With r2SCAN+rVV10, we obtain for UBa2Rb3Se6 (C2/m) a U spin moment magnitude (with SOC) of 1.22 μ_B.
Calculations on FrSeF6 (R-3m) with r2SCAN meta-GGA yield a Se spin moment magnitude (with SOC) of 0.16 μ_B.
Calculations on NpK2I4Cl2 (C2/m) with r2SCAN+rVV10 yield a Np spin moment magnitude (with SOC) of 2.78 μ_B.
Calculations on UYK2S4 (P2/m) with r2SCAN+rVV10 yield a U spin moment magnitude (with SOC) of 2.35 μ_B and a net spin moment with SOC of 2.88 μB per formula unit.
With r2SCAN meta-GGA, we obtain for MgMn2AuN (P4/mmm) a Mn spin moment magnitude (with SOC) of 3.39 μ_B.
Calculations on PtNi3Co4 (Pmma) with r2SCAN meta-GGA yield a Co spin moment magnitude (with SOC) of 2.05 μ_B, a Ni spin moment magnitude (with SOC) of 0.81 μ_B, a Pt spin moment magnitude (with SOC) of 0.37 μ_B and a net spin moment with SOC of 10.23 μB per formula unit.
With r2SCAN meta-GGA, we obtain for Pt2RhFe (P4/mmm) a Fe spin moment magnitude (with SOC) of 3.50 μ_B, a Rh spin moment magnitude (with SOC) of 0.65 μ_B, a Pt spin moment magnitude (with SOC) of 0.33 μ_B and a net spin moment with SOC of 4.64 μB per formula unit.
With r2SCAN+U, we obtain for SnNpNa2O6 (P21/c) a Np spin moment magnitude (with SOC) of 0.96 μ_B.
Calculations on Fe8Hf3Sc (R3m) with r2SCAN meta-GGA yield a Sc spin moment magnitude (with SOC) of 0.61 μ_B, a Hf spin moment magnitude (with SOC) of 0.62 μ_B, a Fe spin moment magnitude (with SOC) of 2.47 μ_B and a net spin moment with SOC of 14.47 μB per formula unit.
With r2SCAN+U, we obtain for MnFe3Sn2P6O24 (R3) a Mn spin moment magnitude (with SOC) of 4.12 μ_B and a net spin moment with SOC of 1.00 μB per formula unit.
With r2SCAN meta-GGA, we obtain for AuPt9Ni2 (P4/mmm) a Ni spin moment magnitude (with SOC) of 1.06 μ_B.
Calculations on Np2MnK3Te6 (C2/m) with r2SCAN+rVV10 yield a Mn spin moment magnitude (with SOC) of 4.52 μ_B, a Np spin moment magnitude (with SOC) of 3.48 μ_B and a net spin moment with SOC of 11.77 μB per formula unit.
With r2SCAN meta-GGA, we obtain for CsCl-type RuYb an Yb spin moment magnitude (with SOC) of 0.53 μ_B.
Calculations on CuZnAuF6 (C2/c) with r2SCAN meta-GGA yield a Cu spin moment magnitude (with SOC) of 0.74 μ_B and an Au spin moment magnitude (with SOC) of 0.52 μ_B.
Calculations on OsY2LiO6 (P21/c) with r2SCAN meta-GGA yield an Os spin moment magnitude (with SOC) of 1.30 μ_B.
With r2SCAN+U+rVV10, we obtain for CoMoPoO6 (P21212) a Co spin moment magnitude (with SOC) of 2.61 μ_B.
Calculations on WV2RbO8 (C2/m) with r2SCAN+U yield a V spin moment magnitude (with SOC) of 0.17 μ_B and a W spin moment magnitude (with SOC) of 0.34 μ_B.
With r2SCAN meta-GGA, we obtain for Np(BF4)3 (P63/m) a Np spin moment magnitude (with SOC) of 3.44 μ_B.
Calculations on corkite (PbFe3PO14SH6) with r2SCAN+U yield a Fe spin moment magnitude (with SOC) of 4.00 μ_B.
Calculations on Rb3Pu3SbSe8 (R-3m) with r2SCAN+rVV10 yield a Pu spin moment magnitude (with SOC) of 4.43 μ_B and a net spin moment with SOC of 13.57 μB per formula unit.
With r2SCAN meta-GGA, we obtain for Cs2AuF6 (C2/m) an Au spin moment magnitude (with SOC) of 0.39 μ_B.
With r2SCAN+rVV10, we obtain for Cs4La3PuTe8 (R-3m) a Pu spin moment magnitude (with SOC) of 4.80 μ_B and a net spin moment with SOC of 4.86 μB per formula unit.
With r2SCAN meta-GGA, we obtain for IrCa2Li2O6 (C2/m) an Ir spin moment magnitude (with SOC) of 1.14 μ_B and an O spin moment magnitude (with SOC) of 0.17 μ_B.
Calculations on Cu2AuF6 (C2/c) with r2SCAN meta-GGA yield a Cu spin moment magnitude (with SOC) of 0.69 μ_B and an Au spin moment magnitude (with SOC) of 0.49 μ_B.
Calculations on MnSrKI5 (C2/c) with r2SCAN+U+rVV10 yield a Mn spin moment magnitude (with SOC) of 4.52 μ_B.
With r2SCAN meta-GGA, we obtain for CuPbCa2F8 (P-1) a Cu spin moment magnitude (with SOC) of 0.76 μ_B and a net spin moment with SOC of 1.00 μB per formula unit.
Calculations on Cs3ScU2Se6 (C2/m) with r2SCAN+rVV10 yield a U spin moment magnitude (with SOC) of 2.49 μ_B and a net spin moment with SOC of 5.77 μB per formula unit.
With r2SCAN+U, we obtain for Ni3PtO6 (P21/c) a Ni spin moment magnitude (with SOC) of 1.44 μ_B, a Pt spin moment magnitude (with SOC) of 0.19 μ_B and a net spin moment with SOC of 4.04 μB per formula unit.
Calculations on Ca2CmSbO6 (Pc) with r2SCAN meta-GGA yield a Cm spin moment magnitude (with SOC) of 6.20 μ_B and a net spin moment with SOC of 6.84 μB per formula unit.
Calculations on PuMoO6 (P21/c) with r2SCAN+U yield a Pu spin moment magnitude (with SOC) of 1.49 μ_B.
Calculations on FrZnVF6 (Imma) with r2SCAN+U yield a V spin moment magnitude (with SOC) of 1.52 μ_B.
Calculations on WGaRb2F6 (Fm-3m) with r2SCAN+U yield a W spin moment magnitude (with SOC) of 1.48 μ_B.